With r²SCAN on HSE06 geometries, we obtain for C_i in monoclinic ZrO2 [P2_1/c] (charge +1, spin 1/2, about C1 symmetry, nucleus: Zr with 7 O at 2.08 to 2.24 Å and 1 C at 2.39 Å, 2.39 Å from the atom with the most spin) (remark: this charge is never the stable one; the isotropic part is numerically unsure by about 3 MHz; the isotropic part lacks core polarization; in a test radical the isotropic part was over 25% off the all-electron value) an isotropic ⁹¹Zr hyperfine coupling a of 25.0 MHz.